First-principles data

Crystal & Symmetry & Case & Method & Remark & Result \\
\hline
second activated complex formed as H3PO4 breaks the Si–N bond of SiF3–NHSiH3 (a cluster mimicking silicon nitride) in aqueous medium & - & 2 further explicit waters, etchant at 1 mol/L, associative path; at this point: H transfer & ωB97M-V/SMD//B3LYP-D4 & - & WBI(Si–N_leaving) 0.65; charge of the central Si in Knizia's intrinsic atomic orbital scheme 1.99 e; IAO charge q(N) of the leaving atom -1.10 e \\
reaction Ni(Me-amd)2* + H* → Ni(Me-amd)* + HMe-amd* on Ni(111) & - & HMe-amd: N,N'-dimethylacetamidine, Me-amd: N,N'-dimethylacetamidinate & RPBE//rev-vdW-DF2 & this method puts whole depositions too far uphill & ΔrE for separately adsorbed species -0.20 eV \\
GaSb & No. 216 & S on Sb's site at the Ga core of the 90° Shockley partial, Burgers vector 1/6⟨112⟩, line along ⟨110⟩, glide plane (111), core structure: glide set, with the double-period reconstruction, one defect per 17.3 Å of line & r2SCAN meta-GGA & this method missed its lab check in Si; includes the potential of a charged line, which depends on the cell & defect–dislocation binding energy at EF = EV + 0.07 eV, positive for attraction 0.66 eV; defect–dislocation binding energy at EF = EV + 0.37 eV, positive for attraction 0.66 eV \\
interstitial H in amorphous In-Hf oxide (In:Hf = 5:1) & - & - & HSE06 (relaxed in HSE06) & a learned potential made the glass; not checked against measurements; leaves out levels buried in the valence band; some of its traps are shallow in r2SCAN, and may ionise in a larger cell & site standard deviation of the occupied KS defect level for hydroxyl plus two trapped electrons at charge -1 0.27 eV \\
the gas-phase ion-pair formation e⁻ + TeH(OtBu) → Te(OtBu)⁺ + H⁻ + e⁻ & - & - & CCSD(T)//ωB97X-D3(BJ) & not checked against measurements & thermochemical threshold Eth(0 K) 9.82 eV \\
Zr on the Hf sublattice at the (-111) twin boundary of monoclinic HfO2 & - & solute on the Hf sublattice 2.0 Å from the boundary plane, charge state 0, coverage one atom per 1.32 nm² & r2SCAN meta-GGA & not checked against measurements & segregation energy E_seg (zero: solute substituting in bulk HfO2, negative: bound) -0.07 eV \\
the transition state of the gas-phase oxygen transfer Ru(CH3)Cp(CO) + N2O → RuO(CH3)Cp(CO) + N2 & - & singlet path & ωB97X-D3(BJ) & spin-contaminated & modulus of the imaginary frequency ω‡ 1029 cm⁻¹; Ru–N bond length for the shorter additional bond between the two reactants 2.90 Å; MBO(Ru–N) for the shorter additional inter-reactant bond 0.13; ruthenium–nitrogen interatomic distance (longer additional reactant–reactant bond) 3.55 Å; MBO(Ru–N) for the longer additional inter-reactant bond 0.12; overall charge on the first reactant's atoms by Hirshfeld (stockholder) partitioning 0.18 e \\
interstitial hydrogen near the 4H-SiC(0001)/Al2O3 interface & - & depth 2.4 Å in the amorphous Al2O3 from interface 2 with the C-face (000-1) 4H-SiC, bonds to 1 O when charged +1, to 2 Al when charged -1 & HISS & one site in one model; its depth differs with its charge; the same calculation in HSE06 missed its lab check & thermodynamic transition level ε(+1/-1) relative to the 4H-SiC valence band maximum 2.16 eV \\
amorphous Al2O3 on an amorphous InGaZnO4 substrate & - & Al atom (bonded to 4 O at 1.76 to 1.86 Å and 1 F at 1.91 Å; bonded to the added F; 0.2 Å into the amorphous InGaZnO4 from the interface) at an O vacancy with added F (charge +1; 0.7 Å into the amorphous Al2O3 from the interface) in a stack & r2SCAN ΔSCF on HSE06 geometries & atoms' shifts narrowly missed their lab check; one small model of the interface; includes a wider rearrangement of the stack; the frozen core made Al's shifts 12% off in test molecules & EB(Al 2p, with defect) − EB(Al 2p, same atom without defect) 0.60 eV \\
hydrogen-passivated Ge(100)-2×1 surface with one hydrogen atom on each dimer atom & - & etch step (*Ge)2(*GeH)Ge(OH) + H2O(g) + NH3(g) → (*Ge)2Ge(OH)2 + *GeH2 + NH3(g) (H2O breaking the Ge-Ge dimer bond, with NH3 as the proton's relay), simulation cell of 1.28 nm² & rev-vdW-DF2//r2SCAN+rVV10 & not checked against measurements & E(slab with both reactants co-adsorbed) − E(slab) − ΣE(isolated molecules) -0.96 eV \\
a-SiC:H with 42 at.% H (modeled as Si40C44H60) & - & reaction Si-H + HBr → Si-Br + H2 of one molecule with one Si-H bond, one 1.49 Å bond chosen for a low-energy final state, first coordination shell 1 H + 3 C around the attacked Si and 1 Si around the leaving H & PBE0-D3(BJ) on r2SCAN+rVV10 geometries & not checked against measurements; the glass is a bond-switching model & ΔE(free molecule + empty glass → pre-reaction complex) 0.12 eV \\
amorphous gallium zinc oxide with an atomic Ga:Zn ratio of 5:1 & - & O atom (bonded to 3 Ga; 2.55 Å from the defect) at interstitial H (charge -1; as H on metal; nearest metals Ga at 1.7 Å, Ga at 1.8 Å, Ga at 2.8 Å, Ga at 3.0 Å and Ga at 3.6 Å) & LAK on r2SCAN geometries & such values missed their lab check; a learned potential made the glass; usually not the lowest form at this charge; includes a lasting rearrangement of the glass & C_Q(¹⁷O) 4.29 MHz \\
HfZrO4 & No. 7 & H-Al pair (H_i–Al_Zr), M_tot = 0 μ_B at q = 0, M_tot = 1 μ_B at q = -1 & HISS & one charge is never the lowest (negative U); the host also self-traps holes; such values missed their lab check & 0 K emission peak width (FWHM) for capture of a VBM hole by the -1 charge state 0.57 eV \\
cubic BN (F-43m) with C on 3.12% of the B sites (2.7×10²¹ cm⁻³) & - & periodic array of neutral dopants, at the undoped r2SCAN lattice, site symmetry 3m, no spin-orbit coupling & r2SCAN meta-GGA & not checked against measurements & change in energy on doping of the lowest component of the split majority-spin conduction band edge -1.914 eV; spectral weight (lowest level of the split CB edge, majority spin) 9 %; dopant-induced energy shift of the second-lowest level arising from conduction-band-edge splitting in the majority-spin channel 0.029 eV; spectral weight of the second-lowest CBM-derived level (majority spin) 66 %; energy shift with doping of the third-lowest level split from the conduction band edge (majority spin) 0.454 eV; SW of the third-lowest conduction-band-edge sublevel, majority spin 23 % \\
GaN & - & Ga-Ca pair (Ga_i–Ca_Ga), most stable geometry for each charge state & DD-r2SCAN & not checked against measurements & P_min (q = +2, EF at VBM), lowest principal value of the elastic dipole tensor Pij (P > 0 for expansion) 25.2 eV; intermediate principal value of the elastic dipole tensor (positive = expansive) for charge state +2, Fermi level at the VBM 27.4 eV; largest principal value of the elastic dipole tensor in charge state +2 with the Fermi level at the VBM (positive for lattice expansion) 29.1 eV \\
amorphous In-Ga-Zn-O (In:Ga:Zn = 1:2:1) & - & O atom (bonded to 2 In, 1 Ga and 1 Zn; 2.65 Å from the defect) at an O vacancy (charge 0; the missing O was bonded to 1 In and 2 Ga; nearest metals Ga at 1.5 Å, Ga at 1.6 Å, In at 2.3 Å, Zn at 2.9 Å and Zn at 2.9 Å) & r2SCAN meta-GGA & such values missed their lab check; a learned potential made the glass & C_Q(¹⁷O) -3.01 MHz; quadrupolar asymmetry parameter ηQ 0.72 \\
AlAs & F-43m & S on As's site at the As core of the 30° Shockley partial, Burgers vector 1/6⟨112⟩, line along ⟨110⟩, glide plane (111), core structure: glide set, with its core atoms paired along the line, one defect per 16.1 Å of line & dielectric-dependent r2SCAN hybrid on r2SCAN geometries & the same calculation in r2SCAN missed its lab check in Si; includes the potential of a charged line, which depends on the cell & Eb to the dislocation (Eb > 0 attractive), EF at midgap, q_core = -1, q_bulk = +1 1.18 eV \\
initially bare Si(111), with adatoms and rest atoms (2×2), then modified (added H: 15.6 per nm²) & - & recoil ejection of SiH3 from the surface, COM kick to SiH3 along the outward normal, 1 Si-Si bond to slab, group's Si at depth 0.73 Å from topmost atom, A_cell = 1.54 nm², T = 0 K & PBEsol on r2SCAN geometries & the same calculation in r2SCAN missed its lab check on differences between elements' cohesive energies & energy cost of removing a neutral SiH3 group with both fragment and surface held rigid 3.17 eV \\
the reaction Ir(CH2CHCHCH2)(Cp)* + O* → Ir(cyclo[CCHCHCHCH])(CH2CHCHCH2)* + OH* on Ir(211) precovered with 7.7 O per nm² & - & 1.82 nm² cell & harmonic transition-state theory on rev-vdW-DF2 & this method missed its lab check on clean surfaces' barriers; may be too fast, as any rise to the separated fragments isn't counted & log10 of the forward rate constant in site⁻¹ s⁻¹ at 200 °C and unit coverages 4.6; log10 of the forward rate constant in site⁻¹ s⁻¹ at 300 °C and unit coverages 6.0; log10 of the forward rate constant in site⁻¹ s⁻¹ at 400 °C and unit coverages 6.9 \\
bixbyite In2O3 & No. 206 & H-N pair (H_i–N_O), μ_tot(q = +3) = 1 μB, μ_tot(q = +2) = 0 μB, q = +3 in a metastable atomic configuration & r2SCAN meta-GGA & it has rearranged away from the named sites; one charge is never the lowest (negative U); the pair isn't bound at some charges; one vibration describes it poorly; one charge would lose its carrier to a band; the host also self-traps holes; from an extrapolated curve; such barriers missed their lab check, and real ones can be far lower & nonradiative hole capture barrier in the Marcus approximation, charge state +2 before capture 0.34 eV \\
Zn_5 adsorbed on TMS-functionalized α-cristobalite SiO2(101) (2.4 O-TMS and 2.4 OH groups per nm²) & - & unreacted adsorbed state & rev-vdW-DF2 & the same calculation in r2SCAN+rVV10 missed its lab check; an atom lies within the surface; the flat form may be barely stable, or a saddle; the flat form isn't level & relative energy of the upright or heaped isomer with respect to the flat-lying isomer -0.43 eV \\
amorphous Ga2O3 & - & Ga atom (bonded to 4 O; 1.57 Å from the defect) at an O vacancy with one H 2.9 Å away (charge -1; as H on metal; the missing O was bonded to 3 Ga; the metals nearest to the vacant site are Ga at 1.3 Å, Ga at 1.6 Å, Ga at 2.6 Å, Ga at 3.5 Å and Ga at 3.5 Å) & r2SCAN meta-GGA & such values missed their lab check; a learned potential made the glass; metals trap two of the electrons & quadrupole interaction constant C_Q of the ⁷¹Ga nucleus 22.3 MHz; quadrupolar asymmetry parameter ηQ 0.37 \\
4H-SiC & No. 186 & Be-on-Si substitution, 4H polytype, charge 0, spin 1, on the hexagonal site of Si, about Cs symmetry, nucleus: Si with 4 C at 1.87 to 1.90 Å, 1.87 Å from the atom with the most spin, mean of 2 alike, the higher in isotropic coupling's size of 2 such & r2SCAN on HSE06 geometries & the isotropic part lacks core polarization & Fermi-contact hyperfine coupling a for silicon-29 11.7 MHz; b(²⁹Si) (A∥ = a + 2b) -0.85 MHz \\
amorphous In-Zn oxide (In:Zn = 1:3) & - & Zn atom (bonded to 4 O; 3.69 Å from the defect) at interstitial H (charge +1; as a hydroxyl; nearest metals Zn at 2.4 Å, Zn at 2.4 Å, Zn at 2.6 Å, In at 2.6 Å and In at 2.9 Å) & HSE06 on r2SCAN geometries & such values missed their lab check; a learned potential made the glass & ⁶⁷Zn C_Q 18.5 MHz \\
amorphous In-Ga-Zn oxide (In:Ga:Zn = 3:2:1) & - & In atom (bonded to 6 O; 3.53 Å from the defect) at an O vacancy holding two H (charge 0; as two H on metals; the missing O was bonded to 1 In and 2 Ga; nearest metals Ga at 2.1 Å, In at 2.1 Å, Ga at 2.4 Å, Ga at 3.2 Å and In at 3.7 Å) & HSE06 on r2SCAN geometries & such values missed their lab check, which had only other elements; a learned potential made the glass; the sign means little, as η is near 1 & C_Q (e²qQ/h) of ¹¹⁵In -128 MHz \\
C on O's site with added H near the interface of amorphous Al2O3 on amorphous InGa3Zn2O8 & - & 1.0 Å into the amorphous InGa3Zn2O8 from interface 1 & HSE06 hybrid DFT & one site in one model; the passivant doesn't stay bonded at the defect & spin-only total magnetic moment of the supercell, charge state +1 0.00 μB \\
alpha-Al2O3 & R-3c & Zr on Al's site, net spin 1 μB at charge 0 and 2 μB at charge -1 & HISS + one-dimensional multiphonon theory with HSE06 coupling & depends on where the coupling is taken; such values missed their lab check badly, and real capture can be far faster & electron trapping cross-section at 300 K, direct multiphonon mechanism, trap charge 0 before capture 5.6e-16 cm² \\
freestanding AlN thin film with (0001) orientation and 2 cation layers derived from the wurtzite structure (P63mc) & - & 2×2 in-plane cell, positive termination decorated with F⁻ and negative termination with H⁺, 3 of each per 33 Å² & LDA on r2SCAN+rVV10 geometries & not checked against measurements & specific surface energy (mean of both faces, relative to the crystal and free HF at 0 K) -0.21 J/m²; ΔE vs. bulk WZ (P63mc) + free HF at 0 K -110.1 meV per cation \\
HfO2 (polar orthorhombic, No. 29) doped with Mg and W on 6.25% and 6.25% of the cation sites respectively & - & zero stress, one Hf28Mg2W2O64 SQS supercell, coherent switching, oxygen moving across the cation planes, Pbcm pathway & r2SCAN meta-GGA & not checked against measurements & ferroelectric switching barrier 161.9 meV per formula unit; energy difference between the reversed and initial states at fixed dopant positions 2.6 meV per formula unit; half the switched polarization along c 71.1 μC cm⁻² \\
hydroxyl-covered (0001) facet of hexagonal-phase La2O3 (10.0 OH/nm²) & - & band of the Hf-O stretch of OH bonded to Hf and La (one mode per cell) at the reacting site after the step O-H* + O-HfCl3* → (O)2HfCl2* + HCl (earlier: HfCl4 binds at O-H and loses Cl as HCl), in-plane cell area of 1.2 nm² & r2SCAN+rVV10 & such values missed their lab check in r2SCAN+rVV10; one of several forms of this termination; the product may have lower forms & vibrational frequency in the harmonic approximation 445 cm⁻¹ \\
bare wurtzite ZnO(10-10) & - & C atom (in C3H7O; bonded to 3 H and C; one of 2 alike) of the adsorbed product of the step Ti(OiPr)4 → Ti(OiPr)3* + OiPr*, coverage 0.75 per nm² & HSE06 ΔSCF on r2SCAN+rVV10 geometries & not checked against measurements; the product may have lower forms & core-level C 1s binding-energy shift (relative to C bonded to 3 H and C in gaseous Ti(OiPr)4) -0.33 eV \\
adatom of vanadium on free-standing monolayer 2H-MoS2 & - & - & rev-vdW-DF2 & not checked against measurements & binding energy of the free neutral atom to the sheet (positive if bound) 2.67 eV \\